First-principles data

NbTaAu<sub>2</sub>Ag<sub>4</sub>S<sub>8</sub> (P-4m2, tetragonal) by AM05 -> mixing enthalpy with respect to P-4m2 Ag<sub>6</sub>TaNbS<sub>8</sub> and P-4m2 Au<sub>6</sub>TaNbS<sub>8</sub> -0.418 meV/atom